a single Cu adatom on Cu(111) with In in a quarter of its top layer
functional: RPBE
remark: not checked against measurements; the added element's arrangement is assumed
Ed (hopping, easiest direction): 0.398 eV
adatom–surface atom exchange barrier, Eex: 0.700 eV

Ir monomer on Ru(0001)
functional: PBEsol
remark: the same calculation in r2SCAN+rVV10 missed its lab check on barriers
Ed (hopping, easiest direction): 0.554 eV

single Mo adatom on Mo(110) with 25% of the surface-layer atoms replaced by Ga
functional: r2SCAN+rVV10
remark: not checked against measurements; the added element's arrangement is assumed
Ed (hopping, easiest direction): 1.252 eV
adatom–surface atom exchange barrier, Eex: 1.139 eV

C monomer on W(100)
functional: RPBE
remark: the same calculation in r2SCAN+rVV10 missed its lab check on barriers
Ed (hopping, easiest direction): 1.690 eV
Ea for hopping along the second-fastest diffusion direction: 1.701 eV